DLPNO-CCSD(T)/CBS//B3LYP-D4 plus ωB97M-V/SMD solvation predicts that aqueous-phase scission of the silicon–oxygen bond in SiF3-OSi(OH)3 (a molecular model for SiO2) by the F⁻ ion (1 additional explicit water molecule(s), etchant 1 mol/L, associative pathway) (remark: this method missed its lab check; with so few waters the barrier may be far off) has a Gibbs energy barrier at 25 °C (largest rise from the reactants or any minimum reached first) of 81.0 kJ/mol and a log10 of the Eyring rate per bond in s⁻¹ (25 °C, 1 mol/L of etchant) of -1.4. ωB97M-V/SMD//B3LYP-D4 predicts that the scission of the Si-N bond of SiF3-NHSiH3 (a Si3N4 model cluster) by HF2⁻ in aqueous solution (explicit solvation by 4 further H2O, 1 mol dm⁻³ etchant, by an associative mechanism) (remark: this method missed its lab check; ωB97M-V's Si-N barriers are far below those from measured etch rates) has a Gibbs energy barrier at 25 °C (largest rise from the reactants or any minimum reached first) of 27.2 kJ/mol and a log10 of the Eyring rate per bond in s⁻¹ (25 °C, 1 mol/L of etchant) of 8.0. LC-ωPBE-D3(BJ)/SMD//B3LYP-D4 gives the reaction of Si(OSiH3)(OH)F–OSiH3 (model compound for SiO2) with H3PO4 and the H3O⁺ ion that cleaves the Si–O linkage in water (3 additional explicit water molecules, 1 M preassociated etchant, associative pathway) (remark: this method missed its lab check) a Gibbs energy barrier at 25 °C (largest rise from the reactants or any minimum reached first) of 68.6 kJ/mol and a log10 of the Eyring rate per bond in s⁻¹ (25 °C, 1 mol/L of preassociated etchant) of 0.8. ωB97M-V/SMD//B3LYP-D4 predicts that the aqueous cleavage of the Si-N bond of SiF3-N(CH3)SiH3 (a cluster model of SiCN) by water (helped by H3PO4) (3 further explicit waters, etchant at 1 mol/L, associative path) (remark: this method missed its lab check; ωB97M-V's Si-N barriers are far below those from measured etch rates) has a Gibbs energy barrier at 25 °C (largest rise from the reactants or any minimum reached first) of 48.3 kJ/mol and a log10 of the Eyring rate per bond in s⁻¹ (25 °C, 1 mol/L of etchant) of 4.3. ωB97M-V/C-PCM//B3LYP-D4 predicts that the Si-Si bond of SiH-Si at a corner of an H-terminated ten-atom silicon cluster (a (111) surface model), oxidized by H2O2 in the presence of NH3 in water (3 further explicit H2O molecules, [etchant] 1 M, preassociated, alternative path, multistep oxidation pathway) (remark: this method missed its lab check) has a Gibbs energy barrier at 25 °C (largest rise from the reactants or any minimum reached first) of 96.1 kJ/mol. r2SCAN-D4/SMD//B3LYP-D4 gives the aqueous cleavage of the Si-N bond of Si(NH2)F2-NHSiH3 (a cluster model of silicon nitride) by HF with H3PO4 (3 further explicit waters, etchant at 1 mol/L, its parts already together, an alternative to the lowest path found, associative path) (remark: this method missed its lab check; ωB97M-V's Si-N barriers are far below those from measured etch rates) a Gibbs energy barrier at 25 °C (largest rise from the reactants or any minimum reached first) of 81.3 kJ/mol. ωB97M-V/SMD//B3LYP-D4 predicts that the aqueous cleavage of the Zn-O bond of Zn(OH)(H2O)2-OGa(OH)2(H2O) (a cluster model of an oxide of In, Ga, Zn or Sn, such as IGZO or ITO) by H2O2 (keeping its O-O bond) (3 added explicit waters, c(etchant) = 1 mol/L, via initial addition of the new group to the metal) (remark: this method missed its lab check; the metal has fewer neighbors than in many solids, so may react far more easily than its film; the metal may hold too few waters; ωB97M-V's barriers on metals are below measured ones; forms with a further bridge, which can be much lower, were left out) has a Gibbs energy barrier at 25 °C (largest rise from the reactants or any minimum reached first) of 26.4 kJ/mol and a log10 of the Eyring rate per bond in s⁻¹ (25 °C, 1 mol/L of etchant) of 8.2. ωB97M-V/C-PCM//B3LYP-D4 gives the aqueous cleavage of the Si-O bond of SiF3-OAl(OH)3⁻ (a cluster model of a silicate of Al) by water (extra explicit H2O: 3, medium: pure water, path: associative, not the lowest found) (remark: this method missed its lab check; the metal has fewer neighbors than in many solids, so may react far more easily than its film; the metal may hold too few waters; forms with a further bridge, which can be much lower, were left out) a Gibbs energy barrier at 25 °C (largest rise from the reactants or any minimum reached first) of 48.9 kJ/mol. ωB97M-V/SMD//B3LYP-D4 predicts that SiF3-OPO(OH)2 + H2O (H3PO4-assisted) in aqueous solution, Si-O bond cleavage (phosphosilicate glass cluster model) (explicit solvation by 3 further H2O, 1 mol dm⁻³ etchant, by an associative mechanism) (remark: this method missed its lab check) has a Gibbs energy barrier at 25 °C (largest rise from the reactants or any minimum reached first, even off the path) of 43.7 kJ/mol and a log10 of the Eyring rate per bond in s⁻¹ (25 °C, 1 mol/L of etchant) of 5.1. ωB97M-V/C-PCM//B3LYP-D4 gives the Ti–O cleavage reaction TiF3–OSi(OH)3 + H2O2 in water (titanium silicate cluster model, O–O bond unbroken) (3 addl. explicit H2O, 1 M etchant, alt. path (not lowest found), ligand association at the metal first) (remark: this method missed its lab check; the metal has fewer neighbors than in many solids, so may react far more easily than its film; the metal may hold too few waters; ωB97M-V's barriers on metals are below measured ones; forms with a further bridge, which can be much lower, were left out) a Gibbs energy barrier at 25 °C (largest rise from the reactants or any minimum reached first) of 47.0 kJ/mol. LC-ωPBE-D3(BJ)/SMD//B3LYP-D4 predicts that aqueous-phase Ge–O bond scission in the cluster model Ge(GeH3)3–OGeH3 of native GeOx, etchant HF (explicit solvation by 3 further H2O, 1 mol dm⁻³ etchant, by an associative mechanism) (remark: this method missed its lab check; rough, as its top isn't a saddle) has a Gibbs energy barrier at 25 °C (largest rise from the reactants or any minimum reached first) of 63.4 kJ/mol and a log10 of the Eyring rate per bond in s⁻¹ (25 °C, 1 mol/L of etchant) of 1.7. PBE0-D3(BJ)/SMD//B3LYP-D4 predicts that wet-chemical oxidation of the Ge-Ge bond in the germanium model cluster GeH2(OH)-GeH3 by aqueous H2O2 containing NH3 (3 further explicit H2O molecules, [etchant] 1 M, preassociated, alternative path, multistep oxidation pathway) (remark: this method missed its lab check; ωB97M-V's barriers for Ge and SiGe are far above those from measured etch rates) has a Gibbs energy barrier at 25 °C (largest rise from the reactants or any minimum reached first) of 99.7 kJ/mol. ωB97M-V/C-PCM//B3LYP-D4 gives the aqueous cleavage of the Si-N bond of SiCl(OH)2-NHSiH3 (a cluster model of nitride with leftover Cl) by HF2⁻ with NH4⁺ (3 additional explicit water molecules, 1 M preassociated etchant, associative pathway) (remark: this method missed its lab check; ωB97M-V's Si-N barriers are far below those from measured etch rates) a Gibbs energy barrier at 25 °C (largest rise from the reactants or any minimum reached first) of 37.8 kJ/mol and a log10 of the Eyring rate per bond in s⁻¹ (25 °C, 1 mol/L of preassociated etchant) of 6.2. ωB97M-V/C-PCM//B3LYP-D4 gives the cleavage of the Si–N bond of the silicon nitride cluster model Si(OH)3-NHSi(OH)3 by H3PO4 in aqueous solution (3 additional explicit water molecules, 1 M etchant, associative pathway, not the lowest path found) (remark: this method missed its lab check; ωB97M-V's Si-N barriers are far below those from measured etch rates) a Gibbs energy barrier at 25 °C (largest rise from the reactants or any minimum reached first) of 35.1 kJ/mol. ωB97M-V/SMD//B3LYP-D4 predicts that the aqueous oxidation of the Si-P bond of SiH2(OH)-PH2 (a cluster model of phosphorus-doped silicon) by ClO⁻ (stepwise oxidative pathway, 1 M etchant, 3 added explicit waters) (remark: this method missed its lab check; only the oxidant's O transfer was searched, and its Cl transfer may be much faster) has a Gibbs energy barrier at 25 °C (largest rise from the reactants or any minimum reached first) of 47.9 kJ/mol, a log10 of the Eyring rate per bond in s⁻¹ (25 °C, 1 mol/L of etchant) of 4.4 and a log10 of the second-order Eyring rate constant per bond in L mol⁻¹ s⁻¹ (25 °C, dilute limit) of 4.4. PBE0-D3(BJ)/SMD//B3LYP-D4 predicts that aqueous-phase oxidation by H2O2 of the Si-H bond in silicon modeled as a SiH(SiH3)2-H cluster (concerted oxidation pathway, an alternative to the lowest one located, 2 additional explicit waters, etchant concentration 1 mol/L) (remark: this method missed its lab check; a closed shell was kept, though an open one is lower) has a Gibbs energy barrier at 25 °C (largest rise from the reactants or any minimum reached first) of 142.6 kJ/mol. r2SCAN-D4/SMD//B3LYP-D4 predicts that the aqueous cleavage of the Si-N bond of Si(NH2)(OH)2-NH2 (a cluster model of silicon nitride) by two HF (3 further explicit waters, etchant at 1 mol/L, its parts already together, associative path) (remark: this method missed its lab check; ωB97M-V's Si-N barriers are far below those from measured etch rates) has a Gibbs energy barrier at 25 °C (largest rise from the reactants or any minimum reached first) of 41.7 kJ/mol and a log10 of the Eyring rate per bond in s⁻¹ (25 °C, 1 mol/L of preassociated etchant) of 5.5. ωB97M-V/SMD//B3LYP-D4 gives the rupture of the Si–N bond of Si(NH2)(OH)2-NH2 (a molecular model of silicon nitride) by the HF2⁻ anion together with the NH4⁺ cation in water (associative route in 1 M pre-associated etchant with 3 extra explicit solvent waters, an alternative to the lowest-lying route located) (remark: this method missed its lab check; ωB97M-V's Si-N barriers are far below those from measured etch rates) a Gibbs energy barrier at 25 °C (largest rise from the reactants or any minimum reached first) of 24.7 kJ/mol. ωB97M-V/SMD//B3LYP-D4 gives the aqueous etch step in which HF breaks the Si-O bond of the Al-silicate cluster Si(OH)3-OAl(OH)2(H2O) (explicit solvation by 3 further H2O, 1 mol dm⁻³ etchant, by an associative mechanism) (remark: this method missed its lab check; the metal has fewer neighbors than in many solids, so may react far more easily than its film; the metal may hold too few waters; forms with a further bridge, which can be much lower, were left out) a Gibbs energy barrier at 25 °C (largest rise from the reactants or any minimum reached first) of 44.0 kJ/mol and a log10 of the Eyring rate per bond in s⁻¹ (25 °C, 1 mol/L of etchant) of 5.1. LC-ωPBE-D3(BJ)/SMD//B3LYP-D4 gives HF-mediated Zr–O bond scission in the ZrO2 model cluster Zr(OH)3-OZr(OH)3 in water (6 further explicit waters, etchant at 1 mol/L, a second alternative to the lowest path found, a path on which the metal first binds the new group) (remark: this method missed its lab check; the metal has fewer neighbors than in many solids, so may react far more easily than its film; the metal may hold too few waters; ωB97M-V's barriers on metals are below measured ones; forms with a further bridge, which can be much lower, were left out) a Gibbs energy barrier at 25 °C (largest rise from the reactants or any minimum reached first) of 53.1 kJ/mol. DLPNO-CCSD(T)/CBS//B3LYP-D4 plus ωB97M-V/SMD solvation predicts that the reaction in which HF cleaves the B–O bond of the borosilicate glass model fragment B(OH)2-OSi(OH)3 in an aqueous medium (2 additional explicit water molecules, 1 M etchant, associative pathway, not the lowest path found) (remark: this method missed its lab check) has a Gibbs energy barrier at 25 °C (largest rise from the reactants or any minimum reached first) of 70.4 kJ/mol. ωB97M-V/SMD//B3LYP-D4 gives the Si–O bond-breaking reaction of the OH⁻ anion with the titanium silicate cluster Si(OH)3-OTi(OH)3 in water (explicit solvation by 3 further H2O, 1 mol dm⁻³ etchant, by an associative mechanism) (remark: this method missed its lab check; the metal has fewer neighbors than in many solids, so may react far more easily than its film; the metal may hold too few waters; forms with a further bridge, which can be much lower, were left out) a Gibbs energy barrier at 25 °C (largest rise from the reactants or any minimum reached first) of 61.0 kJ/mol and a log10 of the Eyring rate per bond in s⁻¹ (25 °C, 1 mol/L of etchant) of 2.1. ωB97M-V/C-PCM//B3LYP-D4 gives H3PO4-mediated Si–O bond scission in the SiO2 model cluster Si(OH)3-OSi(OH)3 in water (6 additional explicit water molecules, 1 M etchant, associative pathway, not the lowest path found) (remark: this method missed its lab check) a Gibbs energy barrier at 25 °C (largest rise from the reactants or any minimum reached first) of 78.7 kJ/mol. ωB97M-V/SMD//B3LYP-D4 predicts that the aqueous cleavage of the Ge-Ge bond of Ge(OGeH3)2(GeH3)-GeH3 (a cluster model of germanium under its native oxide) by water (3 further explicit waters, in pure water, associative path) (remark: this method missed its lab check; ωB97M-V's barriers for Ge and SiGe are far above those from measured etch rates) has a Gibbs energy barrier at 25 °C (largest rise from the reactants or any minimum reached first) of 138.5 kJ/mol and a log10 of the Eyring rate per bond in s⁻¹ (25 °C, in pure water) of -11.5. ωB97M-V/C-PCM//B3LYP-D4 predicts that H3PO4-assisted hydrolysis of the Si-H bond in Si(GeH3)3-H, a SiGe cluster model, in water (direct mechanism with no adduct intermediate, 3 additional explicit waters, etchant concentration 1 mol/L) (remark: this method missed its lab check) has a Gibbs energy barrier at 25 °C (largest rise from the reactants or any minimum reached first) of 159.5 kJ/mol and a log10 of the Eyring rate per bond in s⁻¹ (25 °C, 1 mol/L of etchant) of -15.2. ωB97M-V/C-PCM//B3LYP-D4 gives the aqueous cleavage of the Hf-N bond of HfF3-NH2 (a cluster model of the oxidised surface of a nitride of Hf) by H3PO4 (3 further explicit waters, etchant at 1 mol/L, a path on which the metal first binds the new group) (remark: this method missed its lab check; the metal has fewer neighbors than in many solids, so may react far more easily than its film; the metal may hold too few waters; ωB97M-V's barriers on metals are below measured ones) a Gibbs energy barrier at 25 °C (largest rise from the reactants or any minimum reached first) of 48.5 kJ/mol and a log10 of the Eyring rate per bond in s⁻¹ (25 °C, 1 mol/L of etchant) of 4.3. ωB97M-V/C-PCM//B3LYP-D4 gives the aqueous cleavage of the Si-H bond of SiH3-H by HF with H3O⁺ (3 further explicit waters, etchant at 1 mol/L, its parts already together, direct path with no adduct) (remark: this method missed its lab check) a Gibbs energy barrier at 25 °C (largest rise from the reactants or any minimum reached first) of 109.9 kJ/mol and a log10 of the Eyring rate per bond in s⁻¹ (25 °C, 1 mol/L of preassociated etchant) of -6.5. ωB97M-V/C-PCM//B3LYP-D4 predicts that the aqueous cleavage of the Si-H bond of SiH(CH3)2-H (a cluster model of hydrogen-rich SiC or SiCO) by F⁻ (explicit solvation by 3 further H2O, 1 mol dm⁻³ etchant, by an associative mechanism) (remark: this method missed its lab check) has a Gibbs energy barrier at 25 °C (largest rise from the reactants or any minimum reached first) of 97.2 kJ/mol and a log10 of the Eyring rate per bond in s⁻¹ (25 °C, 1 mol/L of etchant) of -4.2. r2SCAN-D4/SMD//B3LYP-D4 gives the aqueous cleavage of the Sc-O bond of Sc(OH)2(H2O)-OSi(OH)3 (a cluster model of a silicate of Sc) by H3PO4 (3 further explicit waters, etchant at 1 mol/L, a path on which the metal first binds the new group) (remark: this method missed its lab check; the metal has fewer neighbors than in many solids, so may react far more easily than its film; the metal may hold too few waters; ωB97M-V's barriers on metals are below measured ones; forms with a further bridge, which can be much lower, were left out) a Gibbs energy barrier at 25 °C (largest rise from the reactants or any minimum reached first) of 46.0 kJ/mol and a log10 of the Eyring rate per bond in s⁻¹ (25 °C, 1 mol/L of etchant) of 4.7. DLPNO-CCSD(T)/CBS//B3LYP-D4 plus ωB97M-V/SMD solvation predicts that the aqueous cleavage of the Si-N bond of SiCl(OH)2-NHSiH3 (a cluster model of nitride with leftover Cl) by two HF (3 additional explicit water molecules, 1 M preassociated etchant, associative pathway) (remark: this method missed its lab check; ωB97M-V's Si-N barriers are far below those from measured etch rates) has a Gibbs energy barrier at 25 °C (largest rise from the reactants or any minimum reached first) of 58.7 kJ/mol and a log10 of the Eyring rate per bond in s⁻¹ (25 °C, 1 mol/L of preassociated etchant) of 2.5. ωB97M-V/C-PCM//B3LYP-D4 gives the aqueous cleavage of the Ti-O bond of Ti(OH)3-OTi(OH)3 (a cluster model of TiO2) by F⁻ (2 further explicit waters, etchant at 1 mol/L, a path on which the metal first binds the new group) (remark: this method missed its lab check; the metal has fewer neighbors than in many solids, so may react far more easily than its film; the metal may hold too few waters; ωB97M-V's barriers on metals are below measured ones; forms with a further bridge, which can be much lower, were left out) a Gibbs energy barrier at 25 °C (largest rise from the reactants or any minimum reached first) of 36.3 kJ/mol and a log10 of the Eyring rate per bond in s⁻¹ (25 °C, 1 mol/L of etchant) of 6.4. ωB97M-V/SMD//B3LYP-D4 predicts that the aqueous cleavage of the Ge-Si bond of Ge(OH)-Si at a corner of a ten-atom cage cut from silicon and capped with H, as on a (111) face, with Si elsewhere (a cluster model of SiGe) by OH⁻ (explicit solvation by 3 further H2O, 1 mol dm⁻³ etchant, by an associative mechanism) (remark: this method missed its lab check; ωB97M-V's barriers for Ge and SiGe are far above those from measured etch rates) has a Gibbs energy barrier at 25 °C (largest rise from the reactants or any minimum reached first) of 97.1 kJ/mol, a log10 of the Eyring rate per bond in s⁻¹ (25 °C, 1 mol/L of etchant) of -4.2 and a log10 of the second-order Eyring rate constant per bond in L mol⁻¹ s⁻¹ (25 °C, dilute limit) of -4.2.